scalar-relativistic CCSD(T) gives the bromine–mercury neutral-atom pair in isolation (CM-frame energies, classical scattering off the repulsive wall of the lowest electronic state found) (remark: not checked against measurements) a momentum-transport cross section for collisions at 100 eV of 5.11 Å², a momentum-transport cross section for collisions at 300 eV of 3.32 Å², a momentum-transport cross section for collisions at 1000 eV of 1.91 Å² and a momentum-transport cross section for collisions at 3000 eV of 1.04 Å². RPBE predicts that a Ru self-adatom on Ru(0001) in the presence of 0.25 ML S (remark: not checked against measurements; functionals disagree on its spin; the added element's arrangement is assumed) has an E_a for hopping along the fast-diffusion direction of 0.599 eV. PBEsol (partly with r²SCAN force constants) + T-matrix and Boltzmann transport gives an interstitial Mg atom in β-Si₃N₄ ([defect] = 1×10²⁰ cm⁻³, q = +2, ignoring scattering from mobile carriers) (remark: the same calculation in r2SCAN missed its lab check on dopants that give free carriers; the defect's scattering is probably a little low; this method makes the pure crystal's conductivity far too high; rough, as an atom is too loosely held to be harmonic) a lattice thermal conductivity perpendicular to the c axis at 300 K of 83.2 W m⁻¹ K⁻¹ and a c-axis lattice thermal conductivity κ_L at 300 K of 184 W m⁻¹ K⁻¹. HSE06 hybrid DFT gives a complex of substitutional Au and substitutional N in diamond cubic Si (charge -1, spin 1/2, about Cs symmetry, nucleus: Au with 3 Si at 2.36 to 2.38 Å, part of the defect and with the most spin) (remark: transition-metal guests' couplings missed their lab check; the orbital term is left out, and may be large) a ¹⁹⁷Au hyperfine A-tensor eigenvalue closest to zero of -4.17 MHz, a principal component of the ¹⁹⁷Au HFC tensor with the middle absolute value of -59.8 MHz, a largest-magnitude principal value of the ¹⁹⁷Au hyperfine tensor of -71.4 MHz and a core-polarization part of the isotropic ¹⁹⁷Au hyperfine coupling of -6.71 MHz. ωB97M-V/SMD//B3LYP-D4 with no outer waters predicts that the aqueous conversion of [B(C4H4O6)(OH)2]⁻ (tetrahedral, singlet, ligand bound by 1 alcohol O and 1 carboxyl O, protonated at alcohol O and carboxyl O) to [B(C4H3O6)(OH)]⁻ (trigonal planar, singlet, ligand bound by 2 alcohol O, protonated at carboxyl O) (balanced by liquid water; ligand, in any protonation state: L-tartrate) (remark: not checked against measurements) has a change in standard Gibbs free energy at 25 °C of 0.0 kJ/mol. HSE06 on r²SCAN+rVV10 geometries gives antipolar orthorhombic (Pbca) Hf0.5Zr0.5O2 with La on 6.25% of the cation sites and compensating vacancies on 1.56% of the O sites (clamped to the polar phase's (001) plane at 0% biaxial strain, in its own lowest orientation, one quasi-random Hf15Zr15La2O63 cell) (remark: not checked against measurements) an energy difference from the polar Pca2_1 film, E − E_film(Pca2_1) of -3.0 meV per formula unit. r2SCAN meta-GGA predicts that Ge_Ga with added H near the a-SiO₂/a-InGaZnO₄ interface (2.5 angstroms inside the InGaZnO₄ (amorphous) from interface 1) (remark: one site in one model; not checked against measurements) has a H dissociation energy to interstitial H 6.0 Å into a-InGaZnO₄, E_F at the VBM of a-InGaZnO₄ of -0.30 eV, a H binding energy relative to interstitial H 6.0 Å into a-InGaZnO₄, positive if bound, E_F at midgap of a-InGaZnO₄ of -0.30 eV and a H binding energy relative to interstitial H 6.0 Å into a-InGaZnO₄, positive if bound, E_F at the CBM of a-InGaZnO₄ of -0.30 eV. transition-state theory on PBE0-D3(BJ) on r²SCAN+rVV10 geometries gives one H2O molecule in organosilicate glass (SiCOH) in porous form (methyl:Si = 2:3, cell formula Si₂₇C₁₈O₄₅H₅₄) (remark: the same calculation in r2SCAN+rVV10 missed its lab check on average over such films; the glass is a bond-switching model; may hold only below about 10^5 Pa; uncertain by an order of magnitude or more; a real film may be far more permeable; in some cells one of the path's saddles is unconfirmed, so the barrier may be too low, or a lower path may be missing) a log₁₀[P/(mol m⁻¹ s⁻¹ Pa⁻¹)] for the dilute gas at 25 °C, 5-cell median of -11.1.